Calculated properties

1. Ge3Mo4W (I4/mcm, no. 140): PET-MAD-S 1.6 (machine-learned potential) (remark: without LO-TO splitting) highest-frequency Γ mode without LO–TO splitting 309 cm-1
2. Al7As3Sb4 (R3m, no. 160): SevenNet-l3i5 (machine-learned potential) elastic stiffness coefficient c44 19.29 GPa, ν_VRH 0.327, empirical Vickers hardness estimate 3.224 GPa, polycrystalline longitudinal sound velocity 4.609 km/s, polycrystalline shear wave velocity 2.338 km/s, θD from the mean sound velocity 258.9 K
3. Ca2HfMoO6 (Fm-3m, no. 225): AM05 D(E) averaged from about 0.2 eV below to about 0.2 eV above EF 0.416 states/eV per atom
4. GeIn2MgO5 (P3m1, no. 156): rev-vdW-DF2 E_f -1.65 eV/atom
5. Mg2S5Se2Sn5 (R3m, no. 160), in the Mg2Pb5S5Se2 lattice: BEEF-vdW D(E) averaged from about 0.4 eV below to about 0.4 eV above EF 0.047 states/eV per atom
6. Sr2NH (Fd-3m), on the lattice of Sr2NF: OFR2 electron effective mass 0.69 mₑ
7. COS (R3m), at 2 GPa: LDA atomic volume 15.8 Å³/atom
8. C20H8I2Mn2O8S2 (P-1): LDA E_f -0.33 eV/atom
9. V3GeN (Cmcm), +1.2% biaxial strain in the (001) plane: r2SCAN D(E) averaged from about 0.2 eV below to about 0.2 eV above EF 0.709 states/eV per atom, strain energy Es 2.724 meV/atom, average in-plane stress (tensile positive) 3.048 GPa
10. B4InNP4 (R3m, no. 160): SCAN+rVV10 (remark: doubtful: the cell isn't fully relaxed) atomic volume 12.8 Å³/atom
11. FeO6ZnZr2 (R3, no. 146): r2SCAN E_f -2.75 eV/atom
12. Rh2TaV5 (P-4m2, no. 115): SCAN (remark: doubtful: the average over energy may be far from the value at the Fermi level itself, and can even change the other way) D(E) averaged from about 0.2 eV below to about 0.2 eV above EF 0.652 states/eV per atom
13. CaN2Zr (P4/mmm, no. 123), P2/m chemical order, 67% hetero-pairs: PET-OMAD-S (machine-learned potential) total-energy difference E − E(ordered R-3m) 233.2 meV/atom
14. C3SiTaV5 (P3m1, no. 156): PET-OMat-S (machine-learned potential) E_f -0.25 eV/atom
15. RuPtNi2Ge2 (P4mm): SevenNet-0 (machine-learned potential) atomic volume 13.5 Å³/atom
16. ordered LiSn0.5Ge0.5S2 (Cm, no. 8): PBE0 computed E_gap 3.24 eV
17. ordered Ga0.625Al0.375Se0.625S0.375 (P3m1, no. 156), 1.5 GPa: r2SCAN+D3(BJ) (remark: doubtful) electron effective mass 0.58 mₑ
18. Ba2AgPd3Zn4 (C222): HSE06 E_f -0.49 eV/atom
19. ordered AgGaS0.5Te1.5 (P1, no. 1), P1 chemical order, 67% hetero-pairs: HSE06 computed E_gap 1.39 eV
20. ordered CaAl1.5Ga2.5 (Amm2, no. 38), under biaxial strain of +3% in the (010) plane: rSCAN computed E_gap 0.00 eV
21. Ag2Sr (P6/mmm, no. 191): PBEsol E_f -0.25 eV/atom
22. AuDyPd4 (F-43m, no. 216): PBEsol (remark: doubtful) D(E) averaged from about 0.2 eV below to about 0.2 eV above EF 1.893 states/eV per atom
23. Al2Cd3P4 (C2/c, no. 15): r2SCAN theoretical density 4.321 g/cm³, mean nearest-neighbour distance 2.423 Å, cell parameter a 10.95 Å, b lattice parameter 11.11 Å, cell parameter along the c axis 6.543 Å, lattice angle β of the conventional cell 95.45 degrees
24. AgKO2 (Pmmm, no. 47): RPA@r2SCAN E_f -0.74 eV/atom